Crystal	Space group	Case	Functional	Remark	Result
Sc<sub>4</sub>CuC<sub>2</sub>Sb	P-6m2, no. 187	In<sub>Sb</sub> center, 1 out of 4	optPBE-vdW	-	density of states within about 0.4 eV of the Fermi level 0.504 states/eV per atom
Zr<sub>5</sub>Sb<sub>3</sub>	P6<sub>3</sub>/mcm, no. 193	Sb<sub>i</sub><sup>0</sup> center, 48 atoms/cell	PBEsol	-	density of states within about 0.4 eV of the Fermi level 0.748 states/eV per atom
Y<sub>2</sub>Pd<sub>3</sub>ZnSi<sub>4</sub>	P-4m2, no. 115	Au<sub>Pd</sub> center (4-fold site), 1 out of 12	r2SCAN	-	density of states within about 0.4 eV of the Fermi level 0.302 states/eV per atom
Cu2Ag3PdSn2	Pm	-	PBEsol	-	density of states within about 0.4 eV of the Fermi level 0.320 states/eV per atom; energy of mixing from Cu3Ag3Sn2 and Ag3Pd3Sn2 in the Pmm2 structure -12.37 meV/atom
NbMo3S7Se	Pm	-	vdW-DF-cx	doubtful	density of states within about 0.4 eV of the Fermi level 0.277 states/eV per atom
ScNi<sub>2</sub>Al<sub>3</sub>	P6<sub>3</sub>/mmc, no. 194	-	MVS	-	density of states within about 0.4 eV of the Fermi level 0.369 states/eV per atom
Nb<sub>3</sub>Mo<sub>3</sub>CN<sub>5</sub>	P3m1, no. 156	V<sub>Nb</sub><sup>0</sup> center (site 3 of 3), 48 atoms/cell	r2SCAN	-	density of states within about 0.4 eV of the Fermi level 0.432 states/eV per atom
ordered ZrS<sub>0.5</sub>Se<sub>1.25</sub>Te<sub>0.25</sub>	P3m1, no. 156	As<sub>S</sub> center (site 1 of 2), 1 out of 6	r2SCAN	-	density of states within about 0.4 eV of the Fermi level 0.192 states/eV per atom